Calculations on Lu3BN in R-3m with r²SCAN yield a ΔEf of -0.96 eV atom⁻¹. Calculations on Ti2B2N in R-3m with r²SCAN yield a ΔEf of -1.38 eV atom⁻¹. Calculations on SrCo₁₂B₆ in No. 166 with r²SCAN yield a ΔEf of -0.17 eV atom⁻¹. With r²SCAN, we obtain for Ac2Ge2O7 in P-1 a ΔEf of -2.82 eV atom⁻¹. Calculations on Sn2TeSe in P21/c with r2SCAN+rVV10 yield a ΔEf of -0.37 eV atom⁻¹. Calculations on Ba3Al3Ge2Si in P-62m with r2SCAN+rVV10 yield a ΔEf of -0.55 eV atom⁻¹. Calculations on ordered Cd₀.₂₅Zn₀.₇₅MnS₂ in No. 81 with r²SCAN yield a ΔEf of -1.02 eV atom⁻¹. With r2SCAN+rVV10, we obtain for LiCa₇Y₂BiS₄F₁₆ in No. 63 a ΔEf of -3.67 eV atom⁻¹. With r²SCAN, we obtain for NiPtO₂ in No. 166 a ΔEf of -0.92 eV atom⁻¹. With r2SCAN+U, we obtain for ilmenite-type CoMnO₃ a ΔEf of -1.68 eV atom⁻¹. Calculations on TaAu₂ in No. 139 with r2SCAN+rVV10 yield a ΔEf of 0.02 eV atom⁻¹. Calculations on HgCd3In2As2S4 in P1 with HSEsol yield a ΔEf of -0.52 eV atom⁻¹. Calculations on MgScTe₂ in No. 51 with r²SCAN yield a ΔEf of -1.14 eV atom⁻¹. With r²SCAN, we obtain for SnMoO₄ in No. 14 a ΔEf of -1.98 eV atom⁻¹. With r²SCAN, we obtain for MgHfH₄ in No. 166 a ΔEf of -0.40 eV atom⁻¹. With r²SCAN, we obtain for V4Au5N3 in P-6m2 a ΔEf of -0.64 eV atom⁻¹. Calculations on PbTiMoO6 in P3 with r2SCANh yield a ΔEf of -2.35 eV atom⁻¹. Calculations on YTaFe₂Ru₂Sn₂ in No. 115 with r²SCAN yield a ΔEf of -0.17 eV atom⁻¹. Calculations on Heusler Ru₂HfSn in No. 225 with r²SCAN yield a ΔEf of -0.68 eV atom⁻¹. With r2SCAN+U, we obtain for sodium nickel dioxide in No. 12 a ΔEf of -1.35 eV atom⁻¹. With r2SCAN+U, we obtain for Mn₂₃SbO₄₈ in No. 65 a ΔEf of -1.83 eV atom⁻¹. Calculations on Si₃As₄ in No. 12 with r²SCAN yield a ΔEf of -0.07 eV atom⁻¹. Calculations on InSiAsO₆ in No. 149 with HSE yield a ΔEf of -1.92 eV atom⁻¹. Calculations on (B₃P₄H₁₆)(BF₄) in No. 11 with r2SCAN+rVV10 yield a ΔEf of -0.70 eV atom⁻¹.